DFT results

BaMgF4 (#36) | r²SCAN (remark: signs depend on the cell's orientation) | Pockels coefficient (r33) -0.93 pm/V | Pockels coefficient (r42) 0.71 pm/V | Pockels coefficient (r13) -0.56 pm/V | Pockels coefficient (r51) 0.26 pm/V | Pockels coefficient (r23) -0.26 pm/V
Zn3Ti2O7 (#36) | r²SCAN (remark: signs depend on the cell's orientation) | Pockels coefficient (r33) 38.3 pm/V | Pockels coefficient (r42) 20.7 pm/V | Pockels coefficient (r23) 19.7 pm/V | Pockels coefficient (r13) 11.0 pm/V | Pockels coefficient (r51) 6.62 pm/V
VIrSn (F-43m) | r²SCAN (remark: signs depend on the cell's orientation) | Pockels coefficient (r41) -1.91 pm/V
CaLa2S4 (I-42d) | r²SCAN (remark: signs depend on the cell's orientation) | Pockels coefficient (r41) -0.74 pm/V | Pockels coefficient (r63) -0.70 pm/V
ZrTi2O6 (#1) | r²SCAN (remark: signs depend on the cell's orientation) | Pockels coefficient (r53) -0.16 pm/V | Pockels coefficient (r62) -0.14 pm/V | Pockels coefficient (r43) 0.12 pm/V | Pockels coefficient (r32) -0.11 pm/V | Pockels coefficient (r22) -0.03 pm/V | Pockels coefficient (r42) -0.02 pm/V
chalcopyrite In0.5Al0.5As | r2SCAN and r2SCAN+rVV10 (remark: signs depend on the cell's orientation) | Pockels coefficient (r63) -2.22 pm/V | Pockels coefficient (r41) -1.97 pm/V
BaAl2GeS6 (#1) | r²SCAN (remark: signs depend on the cell's orientation) | Pockels coefficient (r33) 2.39 pm/V | Pockels coefficient (r22) 2.16 pm/V | Pockels coefficient (r11) 2.09 pm/V | Pockels coefficient (r43) -1.89 pm/V | Pockels coefficient (r21) -1.84 pm/V | Pockels coefficient (r62) -1.61 pm/V
ZnBe2Se3 (#9) | r²SCAN (remark: signs depend on the cell's orientation) | Pockels coefficient (r33) -0.60 pm/V | Pockels coefficient (r21) -0.50 pm/V | Pockels coefficient (r62) -0.45 pm/V | Pockels coefficient (r11) 0.44 pm/V | Pockels coefficient (r51) 0.36 pm/V | Pockels coefficient (r23) 0.32 pm/V